Computed values

Calculations on CaZnF₄ [I4₁/amd] with r²SCAN yield a CBM effective mass of 0.65 m_e.

Calculations on Y4PtTe2Se [P2/m] with r2SCAN+rVV10 yield a lightness (L*) of 58, a CIELAB a* of 0.00, a CIE 1976 b* coordinate of -2 and a metric chroma C*_ab of 2.

With r²SCAN, we obtain for YPd₂Ge [Pnma] a theoretical bandgap of 0.00 eV.

Calculations on HgH₂S [C2/m] with r2SCAN+rVV10 shifted to the HSE06 gap yield a static index of refraction (electronic only) of 2.48, an electronic contribution to the dielectric constant of 6.14, a refractive index at 589 nm of 2.98, a Δn(λ → ∞) of 0.371, an optical birefringence at 589 nm of 0.875 and a photon energy at which the direct absorption coefficient reaches 1 μm⁻¹ of 2.51 eV.